crystal & symmetry & case & functional & remark & computed energy gap [eV] & measured \\
\hline
stannite-type Cu$_{2}$HgSiTe$_{4}$ (100) & - & slab thickness = 15.2 Å & GGA-PBEsol & doubtful: the gap is so narrow that the bands may be crossed or inverted & 0.05 & - \\
monoclinic Cd6 S1 Se1 Te4 & No. 8 & - & DFT-LDA & - & 0.39 & - \\
orthorhombic Cd1 Cu1 Sc3 Si2 Zn2 & No. 38 & - & GGA-PBEsol & - & 0.00 & - \\
monoclinic ordered Cd$_{0.2}$Hg$_{0.8}$S & No. 8 & - & HSEsol & - & 0.57 & - \\
Cu2O & Cmcm & - & HSE06 hybrid DFT & - & 2.00 & Cu2O (Pn-3m): band gap 2.2 eV (0 K) \\
orthorhombic Ba1 Hf1 Se3 (001) & No. 63 & slab thickness = 7.8 Å & HISS & - & 2.17 & - \\
orthorhombic Mo3 V1 (010) & No. 71 & slab thickness = 4.4 Å & N12 & - & 0.00 & - \\
hexagonal B8 La1 & No. 191 & - & WC & - & 0.00 & - \\